At the GGA-PBE level, CaCdAsBr (space group Pmm2) (at 1 GPa) (remark: doubtful) shows a hole effective mass (harmonic mean over directions) of 1.895 m0.
According to RPBE, yttrium lutetium oxide (YLuO<sub>3</sub>) (space group P-3m1) has a hole effective mass (harmonic mean over directions) of 1.152 m0.
According to GGA-PBE, lead titanium tin oxide (PbTi<sub>2</sub>SnO<sub>6</sub>) (space group Fm-3m) has a hole effective mass (harmonic mean over directions) of 0.398 m0.
At the GGA-PBEsol level, wurtzite BN (-0.8% biaxial strain in the (11-20) plane) shows a hole effective mass (harmonic mean over directions) of 0.692 m0, a strain energy per atom of 2.643 meV atom⁻¹ and an avg. in-plane stress (+ = tension) of -8.593 GPa.
At the r2SCAN+rVV10 level, scandium chloride (ScCl<sub>3</sub>) (space group R-3) (+3% biaxial strain in the (0001) plane) shows a hole effective mass (harmonic mean over directions) of 1.341 m0, a strain energy per atom of 8.614 meV atom⁻¹ and an avg. in-plane stress (+ = tension) of 1.723 GPa.
At the r²SCAN level, CaCo2O4 (space group Pnma) (-1% uniaxial strain along [100]) (remark: doubtful) shows a hole effective mass (harmonic mean over directions) of 6.524 m0.
According to GGA-PBE, scandium indium gallium nitride (ScIn<sub>2</sub>GaN<sub>4</sub>) (space group Cmmm) (-1.2% biaxial strain in the (001) plane) (remark: doubtful) has a hole effective mass (harmonic mean over directions) of 0.531 m0.
At the vdW-DF-cx level, indium gallium aluminum telluride (InGa<sub>2</sub>AlTe<sub>4</sub>) (space group P3m1) (remark: doubtful: the gap is so narrow that the bands may be inverted) shows a hole effective mass (harmonic mean over directions) of 0.195 m0.
At the revPBE level, Cs<sub>2</sub>Ge<sub>2</sub>Cl<sub>3</sub>Br<sub>3</sub> (space group Cm) (+0.75% shear strain between [001] and [010]) (remark: doubtful: the gap is so narrow that the bands may be inverted) shows a hole effective mass (harmonic mean over directions) of 0.028 m0.
According to GGA-PBE, AgCoAsCl (space group R3m) has a hole effective mass (harmonic mean over directions) of 4.283 m0.
According to GGA-PBEsol, TlAuSnF6 (space group P3m1) (remark: doubtful) has a hole effective mass (harmonic mean over directions) of 5.438 m0.
At the DFT-LDA level, W<sub>3</sub>MoS<sub>2</sub>Se<sub>6</sub> (space group P3m1) (-0.8% biaxial strain in the (0001) plane) shows a hole effective mass (harmonic mean over directions) of 1.036 m0.
According to r2SCAN+D3(BJ), WMo<sub>3</sub>S<sub>6</sub>Se<sub>2</sub> (space group Cm) (at 4 GPa) has a hole effective mass (harmonic mean over directions) of 0.653 m0.
According to DFT-LDA, cubic K2TeCl6 (space group Fm-3m) (at 2 GPa) has a hole effective mass (harmonic mean over directions) of 1.284 m0.
According to DFT-LDA, ZrTi<sub>2</sub>GeO<sub>8</sub> (space group P2) (+3% uniaxial strain along [010]) (remark: doubtful) has a hole effective mass (harmonic mean over directions) of 3.126 m0.
At the GGA-PBE level, InB<sub>2</sub>N<sub>3</sub> (space group Cmc2<sub>1</sub>) (remark: doubtful) shows a hole effective mass (harmonic mean over directions) of 1.319 m0.
At the GLLB-SC level, SnGeSSe (space group Pm) shows a hole effective mass (harmonic mean over directions) of 0.513 m0.
At the r²SCAN level, cesium lutetium tin oxide (CsLuSn<sub>2</sub>O<sub>6</sub>) (space group Amm2) (at 1.5 GPa) shows a hole effective mass (harmonic mean over directions) of 1.878 m0.
According to mBJ, the Ti-Co-Bi compound TiCoBi (space group F-43m) has a hole effective mass (harmonic mean over directions) of 0.671 m0.
According to r²SCAN, GeCP<sub>2</sub>H<sub>5</sub>I<sub>3</sub> (space group Amm2) (on the lattice of SnCP2H5I3) has a hole effective mass (harmonic mean over directions) of 0.846 m0.
At the GFN1-xTB (tight binding) level, a freestanding sheet of tungsten molybdenum sulfide (WMoS<sub>4</sub>) (-1% uniaxial strain in its plane, at right angles to a shortest lattice vector) (remark: doubtful) shows a hole effective mass (harmonic mean over directions) of 1.225 m0.
According to r2SCAN+D3(BJ), RbCa<sub>2</sub>AsSe (space group I-4m2) has a hole effective mass (harmonic mean over directions) of 1.341 m0.
According to DFT-LDA, lithium tantalum niobium oxide (Li<sub>2</sub>TaNbO<sub>6</sub>) (space group C2) (+2% biaxial strain in the (100) plane) (remark: doubtful) has a hole effective mass (harmonic mean over directions) of 1.516 m0.
At the r2SCAN+rVV10 level, thallium gallium sulfide (TlGaS<sub>2</sub>) (space group P-6m2) shows a hole effective mass (harmonic mean over directions) of 0.214 m0.